Calculated properties

DFT (LDA) run on orthorhombic ordered Hf₀.₅Ti₀.₅Si (No. 47) finished: formation energy from the elements = -0.6 eV atom⁻¹
DFT (r2SCAN) run on HfNbTi2O8 (Pmmm), at 16 GPa finished: volume = 11 Å3/atom
GFN1-xTB (tight binding) run on cubic ordered Sn₀.₁₂₅Ge₀.₈₇₅ (No. 215) finished: ν (Hill average) = 0.309, empirical Vickers hardness estimate = 4.596 GPa, longitudinal sound velocity vl (polycrystalline) = 4.615 km/s, aggregate shear-wave velocity VS = 2.426 km/s, elastic Debye temperature θD = 275.6 K
DFT (PBE) run on Pb2SO5 (C2/m), -3% uniaxial strain along [010], other dimensions held finished: E_strain = 3.197 meV atom⁻¹, σ_uniaxial (tensile > 0) = -2.139 GPa
DFT (LDA) run on rhombohedral Co₁₂Mo₃Ta (No. 166) finished: density of electronic states g(E) within roughly 0.4 eV on either side of the Fermi level = 0.910 states/eV per atom
PET-OMAD-S (machine-learned potential) run on trigonal CGePbSi (No. 156) finished: volume = 20 Å3/atom
MACE-MPA-0 (machine-learned potential) run on D03 triiron aluminide (remark: without LO-TO splitting) finished: highest optical phonon frequency at Γ = 330 cm-1
DFT (PBEsol) run on trigonal ordered K₁.₅Na₀.₅SO₄ (No. 164), biaxial ε∥ = +1.2%, (101̄0) plane finished: frequency of the lowest Γ-point optical mode (negative values denote imaginary frequencies) = 39.27 cm-1, average high-frequency dielectric constant = 2.352, directionally averaged long-wavelength refractive index = 1.534; vs measured: unstrained K1.5Na0.5SO4 (aphthitalite, P-3m1): refractive index 1.492 (at 589 nm, along c)